With r2SCAN+rVV10, we obtain for the (101) surface of CaLaCo4Ge4 (space group P4/mmm) (3.7 Å film) (remark: doubtful) an electronic density of states near the Fermi level (within about 0.2 eV) of 0.499 states/eV per atom.

Calculations on the (110) surface of IrNi5Zn4 (space group P4/mmm) (7.4 Å film) with DFT-PBEsol yield a work function φ of 4.81 eV.